Calculated properties

| Crystal | Functional | Theoretical band gap E_g [eV] |
|---|---|---|
| cubic antiperovskite Na₃OCl | HSE06 hybrid DFT | 3.58 |